DFT results

transition-state theory on rev-vdW-DF2//r2SCAN+rVV10 gives the reaction C5H10F3OSi* + H* → C5H11F3OSi at a full inhibitor layer of (dimethylamino)dimethyl(3,3,3-trifluoropropyl)silane (bound by SiMe2(C2H4CF3)(NMe2) + H* → SiC5H10F3* + C2H7N; 1.8 per nm²) on amorphous Al2O3 surface bearing 7.2 OH groups per nm² (1.11 nm² periodic slab model) (remark: r2SCAN+rVV10 missed its lab check on layers' densities and losses; one patch of a glass that a learned potential made; the slab has a lower form) a log10(r_net / s⁻¹) per site at 150 °C, competing reactions neglected of -8.6, a log10(r_net / s⁻¹) per site at 250 °C, competing reactions neglected of -3.3, a log10(r_net / s⁻¹) per site at 350 °C, competing reactions neglected of 0.3 and a log10(r_net / s⁻¹) per site at 450 °C, competing reactions neglected of 2.9. LAK on r2SCAN geometries gives a Zn atom (bonded to 4 O at 1.89 to 2.04 Å) in amorphous indium-zinc oxide (1:2 In:Zn) (quenched sample no. 2, free of defects) (remark: such values missed their lab check; a learned potential made the glass) an electric quadrupole interaction constant C_Q(⁶⁷Zn) of -17.6 MHz. PBEsol ΔSCF on r2SCAN+rVV10 geometries gives a surface Ti atom (bonded to H and 8 Si, and to C and Ga of the adsorbate; 0.1 Å above the adsorbate-free surface's top heavy atom) beside intact adsorbed GaEt3 on bare C54-TiSi2(001) (coverage 0.64 per nm²) (remark: its lab check passed, but had no case like this; the thin slab distorts; the surface is metastable, as it has a lower form; its calibration, in a metal, may not carry over; at best metastable, as a reacted form is lower) a Ti 2p3/2 core-electron binding energy (CEBE) from E_F on a scale anchored to one measured line of 454.03 eV. LAK on r2SCAN geometries gives R3m-structured InGaZnO4 with 7.7×10²⁰ Ti atoms per cubic centimeter in place of 6.25% of its In atoms (layered Ga/Zn ordering, periodically repeated neutral impurities, r2SCAN lattice of the pure host crystal, spin-orbit coupling not included) (remark: the same calculation in HSE06 missed its lab check; the band is ill-defined, so it's taken as rigid; dopant states pin the Fermi level, so the carrier count is an estimate) a Fermi level with the valence band maximum set to zero of 2.899 eV and an optical band gap widening of 0.926 eV. transition-state theory on ωB97M-V//r2SCAN+rVV10 gives the reaction [C2H2N3]* + Ru(tmm)(CO)3 → [C2H2N3]Ru(tmm)(CO)2* + CO (Ru(tmm)(CO)3 = tricarbonyl(trimethylenemethane)ruthenium) at a full inhibitor layer of 1,2,4-triazole (bound by triazole + OH* → C2H2N3* + H2O; 3.4 per nm²) on amorphous SiO2 surface bearing 4.1 OH groups per nm² (at a gas pressure of 10 Pa, in a 1.45 nm² simulation cell) (remark: not checked against measurements; an unconfirmed saddle; one patch of a glass that a learned potential made; the slab has a lower form; with estimated vibrations) an Arrhenius activation energy E_a with the adsorbed state as initial state, T = 250 °C of 1.75 eV, a log10 of the rate constant from the adsorbed state in s⁻¹ at 250 °C of -5.0, a log10 of the backward rate constant (s⁻¹) at 250 °C of 2.5 and a log10 of the reaction probability at 250 °C of -17.4. DFT-r2SCAN predicts that substitutional indium on the carbon site (InC) in 4H-silicon carbide (polytype 4H, C h-site, defect charge +1, spin 2S = 2) has a nearest-neighbor In–Si distance of 2.28 angstrom, an In–Si stretching force constant for the nearest Si atom of 16.9 eV/Å², an In–Si distance (2nd to 4th nearest Si atoms) of 2.33 angstrom and an In–Si stretching force constant for the 2nd to 4th nearest Si atoms of 12.2 eV/Å². r2SCAN+rVV10 predicts that bis(ethylcyclopentadienyl)ruthenium adsorbed on a full inhibitor layer of bis(dimethylamino)dimethylsilane (bound by SiMe2(NMe2)2 → SiC6H17N2* + ½ H2; 2.0 per nm²), less one molecule per cell, on bare Mo(110) (1.54 nm² cell) has a shortest C–Mo distance between the molecule and the surface (C in the molecule, Mo in the surface) of 2.21 angstrom, a shortest Ru–Mo distance between the molecule and the surface (Ru in the molecule, Mo in the surface) of 2.45 angstrom, a z-position of the precursor Ru relative to the top heavy atom of the undisturbed layer of -2.6 angstrom and a sum of the Bader net atomic charges over the adsorbed molecule of -1.70 e. PBE0-D3(BJ) gives gaseous [In(vinyl)Cl2]2 a coordination bond length In-C, central atom to ligand of 2.109 angstrom, a shortest In-Cl bond length (center to ligand) of 2.327 angstrom, a d_max(In-Cl), center to ligand of 2.548 angstrom, an intrinsic atomic orbital charge on the central In of 0.92 e, a QTAIM charge on the central In of 1.51 e and an internuclear distance between the central atoms of 3.646 angstrom. r2SCAN on HSE06 geometries gives the antimony–nitrogen complex (Sb_{Si}–N_{i}) in c-silicon (charge +1, spin 1/2, about Cs symmetry, nucleus: Si with 4 Si at 2.34 to 2.36 Å, 5.7 Å from the atom with the most spin, mean of 2 alike) (remark: sensitive to the k-mesh; the isotropic part lacks core polarization) a Fermi-contact hyperfine coupling a for silicon-29 of -11.7 MHz and an anisotropic part b of the silicon-29 hyperfine interaction (where A∥ = a + 2b) of -1.19 MHz. transition-state theory on optB88-vdW//r2SCAN+rVV10 gives the reaction HfCl4 → HfCl3* + Cl* (opening one of the surface's Si-N bonds) on amorphous Si3N4 with 4.3 F and 4.3 NH per nm² (1.16 nm² cell, gas at 10 Pa) (remark: r2SCAN+rVV10 missed its lab check on sticking probabilities; its edge-sharing tetrahedra may be unusually reactive; one patch of a glass that a learned potential made; the saddle covers only part of the step; the slab has a lower form; with estimated vibrations) a log10 of the rate constant from the adsorbed state in s⁻¹ at 250 °C of 0.9. HSE06 on r2SCAN geometries gives an O atom (bonded to 1 In, 1 Ga and 2 Zn; 3.80 Å from the defect) at an O vacancy holding one H (charge -1; as H on metal; the missing O was bonded to 1 Ga and 2 Zn; nearest metals Ga at 1.5 Å, Zn at 1.7 Å, Zn at 1.8 Å, Zn at 2.7 Å and Ga at 3.3 Å) in amorphous In-Ga-Zn oxide (In:Ga:Zn = 1:3:6) (remark: such values missed their lab check; a learned potential made the glass; metals trap two of the electrons, and in HSE06 such forms are almost never as stable as charge +1; the sign means little, as η is near 1) a nuclear quadrupole coupling constant C_Q of ¹⁷O of 2.97 MHz. B2GP-PLYP-D3(BJ)//ωB97X-D3(BJ) predicts that the electron-induced dipolar dissociation of gaseous BiH2 into H⁻ and BiH⁺ (remark: not checked against measurements) has a thermodynamic threshold (T = 0 K) of 9.56 eV. harmonic transition-state theory on r2SCAN+rVV10//rev-vdW-DF2 predicts that the reaction Ru(acac)* + O* → Ru(CH3C(O)CHC(CH2)O)* + OH* on Ru(10-11) (acac: acetylacetonate) (remark: the same calculation in rev-vdW-DF2 missed its lab check on barriers; the barrier may be too low, as DFT didn't follow the whole path) has a common logarithm of the rate constant of the back reaction in s⁻¹ per site, at 300 °C and unit coverages of 2.9. optB88-vdW//rev-vdW-DF2 predicts that the CH3CH(CH3)NH2 adsorbate on a Ni/Si-terminated NiSi(010) slab (bulk axes b < a < c) (remark: the same calculation in rev-vdW-DF2 missed its lab check on binding energies) has a G_ads (harmonic), 10 Pa, 200 °C of -0.24 eV, a G_ads (harmonic), 10 Pa, 300 °C of 0.02 eV and a G_ads (harmonic), 10 Pa, 400 °C of 0.28 eV. r2SCAN on r2SCAN+rVV10 geometries predicts that an F atom (bonded to Al of the surface; one of 2 alike) of reacted SF6 (split into F3S (on Ni) and 3 × F (on Al)) on clean NiAl(110) slab (coverage 1.08 × 10¹⁴ cm⁻²) (remark: other products may be lower) has a net Bader charge of the fluorine atom in the ground state of -0.87 e, a QTAIM charge of F in the presence of the core hole, including the hole's charge of -0.08 e, a Bader electrons gained by the adsorbate upon core-hole creation (overestimates the charge transfer) of 0.40 and a range of initial-state F 1s core-level shifts among like atoms (max − min) of 0.14 eV. DFT-r2SCAN gives an O atom (bonded to 4 In at 2.05 to 2.43 Å) in amorphous indium-gallium oxide (2:1 In:Ga) (quenched sample no. 2, free of defects) (remark: such values missed their lab check; a learned potential made the glass) a nuclear quadrupole coupling constant C_Q of ¹⁷O of -3.19 MHz and an asymmetry parameter of the nuclear quadrupole interaction of 0.85.